Computed values

Within r2SCAN+D3(BJ), Cs2CAs2 in C2/m is found to have a static dielectric constant of 6.8.

Within GGA-PBEsol, ordered KBr0.5Cl0.5 in P4/nmm (superlattice with 2/2 periodicity) is found to have a static dielectric constant of 5.6.